Calculated properties

According to ωB97M-V/SMD//B3LYP-D4, the first transition state in the aqueous cleavage of the Si-O bond of Si(OH)3-OSi(OH)3 (a cluster model of SiO2) by acid hydrolysis with H3O⁺ (1 further explicit water, etchant at 1 mol/L, associative path; at this point: Si-O forms and H transfer) has a Si-O Wiberg bond order (bond to the leaving group) of 0.48, an intrinsic atomic orbital charge on the central Si of 1.91 e, an intrinsic atomic orbital charge on the leaving O of -0.90 e and a Si-O Wiberg bond order (forming bond) of 0.32.

At the r²SCAN+rVV10 with HSE06 band edges level, Sb_Se in 2H-molybdenum diselenide (chemical potentials referenced to the elemental phases) (remark: not checked against measurements) shows a formation energy with Fermi level in mid gap of 1.70 eV and a most stable charge with Fermi level in mid gap of -1 e.

At the optB88-vdW//rev-vdW-DF2 level, surface decomposition of SiFI3* to SiFI2* + I* on the Si termination of TaSi2(10-12) (remark: the same calculation in rev-vdW-DF2 missed its lab check) shows an activation barrier from the adsorbed reactant of 0.17 eV and an energy of the transition state relative to the gas-phase reactant of -0.61 eV.

At the HSEsol level, Li on Zn's site in InGaZnO4 (P2/m) (with its cations ordered, in its lowest form at each charge) (remark: not checked against measurements) shows a lowest principal value of the elastic dipole (positive if it expands the crystal) (charge -1, Fermi level at the valence band top) of -6.6 eV, a middle principal value of the elastic dipole (positive if it expands the crystal) (charge -1, Fermi level at the valence band top) of -2.0 eV and a highest principal value of the elastic dipole (positive if it expands the crystal) (charge -1, Fermi level at the valence band top) of -0.8 eV.